Calculated properties

| crystal | symmetry | case | functional | remark | result |
|---|---|---|---|---|---|
| WN | P63mc | (10-10) surface, 7.5 Å film | PBE | doubtful: it includes the strain energy of another functional's geometry | surface energy 1.33 J m⁻² |
| NiO8ICl | R3 | substitutional N on the O site (site 2 of 4), substituted fraction x = 1/24 | r2SCAN+rVV10 | - | M_tot per cell 7 μ_B; max. atomic spin moment m_s 1.664 μ_B |
| Ir-Cu-Al compound IrCu6Al | P4/mmm | substitutional Ru on the Ir site, substituted fraction x = 1/4 | MACE-MPA-0 (machine-learned potential) | - | substitution energy E_sub 0.64 eV |
| scandium indium aluminum nitride (ScInAlN3) | Cc | - | PBE | - | lattice parameter a 10.27 Å; cell length b 5.912 Å; c-axis length 5.335 Å; calculated density 4.690 g/cc; nearest-neighbor distance averaged over all atoms 1.987 Å; cell angle beta (conventional cell) 90.17 deg |
| Al2GaP2As | P3m1 | (11-20) slab, 7.8 Å slab | PBE | - | calculated smallest direct gap 1.452 eV |
| Sc-Mo-Ga compound ScMo2Ga4 | I4/mmm | (101) slab, 8.2 Å slab | PBE | doubtful: it includes the strain energy of another functional's geometry | surface energy 1.25 J m⁻² |
| Co-Cu compound Co7Cu3 | Amm2 | - | PBEsol | - | D(E) averaged from about 0.4 eV below to about 0.4 eV above E_F 0.911 states/eV per atom; spin polarization near E_F -55.89 %; max. atomic spin moment m_s 1.644 μ_B |
| β-quartz beryllium difluoride | - | - | r2SCAN | - | electron effective mass 0.67 m_e |
| Ta-W compound TaW | Imma | (010) slab, 6.8 Å slab | EAM (force field) | - | surface energy 2.27 J m⁻² |
| hP12-tungsten diboride | - | substitutional P on the B site (site 3 of 3), substituted fraction x = 1/32 | r2SCAN | - | D(E) averaged from about 0.4 eV below to about 0.4 eV above E_F 0.278 states/eV per atom |
| W3Ge2Si4 | Fmm2 | (100) slab, 6.9 Å slab | optB86b-vdW | doubtful: it includes the strain energy of another functional's geometry | surface energy 2.35 J m⁻² |
| MoO2Br2 | Cc | sheet, 1 layer | rev-vdW-DF2 | - | electron effective mass 0.65 m_e |